Simulation summary

Task: estimate the SOGGA result for Cs2LiCrH6 (P-3m1) (no spin).
Answer: energy relative to the ferromagnetic start 1927 meV per Cr atom

Q: What does GAM give for cubic BaSrCrNbO6 (F-43m) (no spin)?
A: The energy relative to the ferromagnetic start is 1790 meV per Cr atom.

Task: estimate the DFT-r2SCAN result for cubic CrZn3Se4 (P-43m) (spins alternating (110) planes) (remark: doubtful: it includes the strain energy of another functional's geometry).
Answer: energy relative to the ferromagnetic start 49.94 meV per Cr atom

Task: estimate the DFT-HSE06 result for monoclinic CrIBr2 (C2) (spins alternating (001) planes) (remark: doubtful: it includes the strain energy of another functional's geometry).
Answer: energy relative to the ferromagnetic start -1.13 meV per Cr atom

Q: What does DFT-PBEsol give for AgCrF5 (Immm) (no spin)?
A: The energy relative to the ferromagnetic start is 789.5 meV per Cr atom.

Task: estimate the AM05 result for La3Cr2N6 (I4/mmm) (spins alternating (110) planes) (remark: doubtful: it includes the strain energy of another functional's geometry).
Answer: energy relative to the ferromagnetic start -10.36 meV per Cr atom

Q: What does DFT-PBEsol give for Cr2Pd3Pt3 (Fmmm) (spins alternating (100) planes) (remark: doubtful)?
A: The energy relative to the ferromagnetic start is 128.1 meV per Cr atom.

Task: estimate the MS1 result for monoclinic BaAgCrTe3 (P2_1/m) (spins alternating (010) planes) (remark: doubtful: it includes the strain energy of another functional's geometry).
Answer: energy relative to the ferromagnetic start 12.27 meV per Cr atom

Q: What does MS0 give for orthorhombic Cr2Te2BrI (Pmm2) (spins alternating (110) planes) (remark: doubtful: it includes the strain energy of another functional's geometry)?
A: The energy relative to the ferromagnetic start is 33.57 meV per Cr atom.

Q: What does r2SCAN+SOC give for Cs2CrClBr5 (I4mm) (spins alternating (110) planes) (remark: doubtful: it includes the strain energy of another functional's geometry)?
A: The energy relative to the ferromagnetic start is 19.30 meV per Cr atom.

Task: estimate the DFT-HSE06 result for hexagonal NbW4CrN6 (P-6m2) (spins alternating (0001) planes) (remark: doubtful: the cells may be in different spin or electronic states, so their differences needn't come from the stated change).
Answer: energy relative to the ferromagnetic start 1.69 meV per Cr atom

Q: What does DFT-r2SCAN give for monoclinic HfCrNb2C4 (C2/m) (spins alternating (010) planes) (remark: doubtful: it includes the strain energy of another functional's geometry)?
A: The energy relative to the ferromagnetic start is 28.38 meV per Cr atom.

Q: What does DFT (LDA) give for tetragonal CrGaBr2F (P4/mmm) (no spin) (remark: doubtful: it includes the strain energy of another functional's geometry)?
A: The energy relative to the ferromagnetic start is 1361 meV per Cr atom.

Task: estimate the PBE0 result for LaCrCl2F4 (I4/mmm) (spins alternating (001) planes) (remark: doubtful: it includes the strain energy of another functional's geometry).
Answer: energy relative to the ferromagnetic start -1.23 meV per Cr atom

Task: estimate the DFT-HSE06 result for Hf2Zr2CrN5 (Immm) (no spin) (remark: doubtful: it includes the strain energy of another functional's geometry).
Answer: energy relative to the ferromagnetic start 1678 meV per Cr atom

Q: What does DFT-PBEsol give for tetragonal CrPt6Au (P4/mmm) (spins alternating (110) planes) (remark: doubtful)?
A: The energy relative to the ferromagnetic start is 4.85 meV per Cr atom.

Task: estimate the PBEsol+U+SOC result for Rb2CrCl2Br2 (I4/mmm) (spins alternating (001) planes) (remark: doubtful: it includes the strain energy of another functional's geometry).
Answer: energy relative to the ferromagnetic start -14.30 meV per Cr atom

Q: What does vdW-DF2 give for CrIn2Se2S2 (Imma) (spins alternating (110) planes) (remark: doubtful: it includes the strain energy of another functional's geometry)?
A: The energy relative to the ferromagnetic start is 51.67 meV per Cr atom.

Task: estimate the WC result for tetragonal CrAu6In (P4/mmm) (no spin) (remark: doubtful: it includes the strain energy of another functional's geometry).
Answer: energy relative to the ferromagnetic start 1579 meV per Cr atom

Task: estimate the DFT-PBEsol result for tetragonal Sr2CrTaO6 (P4/mbm) (no spin).
Answer: energy relative to the ferromagnetic start 601.4 meV per Cr atom

Q: What does RPA@r2SCAN give for tetragonal RbLi2CrO4 (I-42m) (no spin) (remark: doubtful: it includes the strain energy of another functional's geometry)?
A: The energy relative to the ferromagnetic start is 200.7 meV per Cr atom.

Task: estimate the rVV10 result for CrPd8 (I4/mmm) (no spin) (remark: doubtful: it includes the strain energy of another functional's geometry).
Answer: energy relative to the ferromagnetic start 484.5 meV per Cr atom

Task: estimate the DFT-HSE06 result for monoclinic Cr2AlInSe6 (Cm) (no spin) (remark: doubtful: it includes the strain energy of another functional's geometry).
Answer: energy relative to the ferromagnetic start 3199 meV per Cr atom

Task: estimate the SCAN+rVV10 result for Na6CrS4 (P63mc) (no spin) (remark: doubtful: it includes the strain energy of another functional's geometry).
Answer: energy relative to the ferromagnetic start 2116 meV per Cr atom

Task: estimate the DFT-PBEsol result for rhombohedral FrCrF6 (R-3m) (no spin).
Answer: energy relative to the ferromagnetic start 224.1 meV per Cr atom

Q: What does OFR2 give for tetragonal ScCrO4 (I4_1/amd) (no spin) (remark: doubtful: it includes the strain energy of another functional's geometry)?
A: The energy relative to the ferromagnetic start is 267.2 meV per Cr atom.

Q: What does DFT-HSE06 give for CrGeO3 (Pmma) (spins alternating (100) planes) (remark: doubtful: it includes the strain energy of another functional's geometry)?
A: The energy relative to the ferromagnetic start is -76.38 meV per Cr atom.

Q: What does DFT-r2SCAN give for monoclinic Sr2CrNbO6 (C2/m) (spins alternating (110) planes) (remark: doubtful: it includes the strain energy of another functional's geometry)?
A: The energy relative to the ferromagnetic start is -17.28 meV per Cr atom.